formula & system & functional & remark & portion of the band attributable to the stated motion [%] \\
\hline
β-Si3N4(10-10) with 4.5 NH2/nm² and 4.5 NH/nm² & band of the Hf-Cl stretch of Cl bonded to Hf (mixed with the wag of NH2 bonded to Si; the higher in wavenumber of 2 such; 2 modes per cell) at the reacting site after the step N-H* + HfCl4 → N-HfCl3* + HCl, 1.3 nm² per periodic cell & r²SCAN+rVV10 & the product may have lower forms; less sure, as it couples to atoms that were held & 46 \\